Simulation summary

IrNb8 in I4/mmm | vdW-DF2 (remark: doubtful: it includes the strain energy of another functional's geometry) | formation energy -0.14 eV per atom
AlZnAgSc in F-43m | r2SCAN | formation energy -0.35 eV per atom
Sn2CdO2Br2 in C2/m | SevenNet-l3i5 (machine-learned potential) (remark: doubtful: it includes the strain energy of another functional's geometry) | formation energy -1.11 eV per atom
PtSe2 in Pa-3 | HSE06 | formation energy -0.18 eV per atom
CuPd2Mg6 in P-3m1 | r2SCAN+SOC (remark: doubtful: it includes the strain energy of another functional's geometry) | formation energy -0.34 eV per atom
ordered Sr0.5Ca0.5AgF4 in I422 | PBEsol | formation energy -2.52 eV per atom
ordered Sc0.375Ga0.625N in I-4m2 | MACE-MPA-0+D3(BJ) (machine-learned potential) | formation energy -0.96 eV per atom
ordered HfTe0.5Se3.5 in Pm | r2SCAN | formation energy -0.82 eV per atom
Ag5NiIr in Cm | r2SCAN | formation energy 0.30 eV per atom
NbW2S3Te3 in Cm | r2SCAN+D3(BJ)-ATM | formation energy -0.64 eV per atom
ReW2S4Se2 in Cm, free-standing 2D crystal, 1 layer | rVV10 | formation energy -0.48 eV per atom
CaMgAuAl in C2/m | PBEsol+D3(BJ) (remark: doubtful: it includes the strain energy of another functional's geometry) | formation energy -0.52 eV per atom
ordered Mg0.2Cd0.8S in I-4 | r2SCAN | formation energy -0.97 eV per atom
MgHfAs2 in R3m | PET-OMAD-S (machine-learned potential) | formation energy -0.75 eV per atom
ZrTa3Ga2 in Fmm2 | AM05 (remark: doubtful: it includes the strain energy of another functional's geometry) | formation energy -0.32 eV per atom
WPO4F in C2/c | rMS-RPBEl (remark: doubtful: it includes the strain energy of another functional's geometry) | formation energy -1.73 eV per atom
ordered KTa0.5Nb0.5O3 in Fm-3m | LDA | formation energy -3.09 eV per atom
Sn3BaO4 in P-62c | LDA (remark: doubtful: it includes the strain energy of another functional's geometry) | formation energy -2.00 eV per atom
ordered LaBiO2I1.5Br0.5 in I4mm | vdW-DF-C09 (remark: doubtful: it includes the strain energy of another functional's geometry) | formation energy -2.26 eV per atom
RuV2Ti in F-43m | PBEsol | formation energy -0.29 eV per atom
ordered AgCu2AsSe1.5S2.5 in Cm | r2SCAN | formation energy -0.22 eV per atom
ordered Sr0.5Ca0.5ZnO2 in Pmn2_1 | MACE-MPA-0 (machine-learned potential) | formation energy -2.24 eV per atom
GaMn4Ge in Cmcm | SevenNet-l3i5 (machine-learned potential) | formation energy -0.06 eV per atom
ordered Pt2Al0.5Ga0.5 in Pmc2_1 | r2SCAN | formation energy -0.67 eV per atom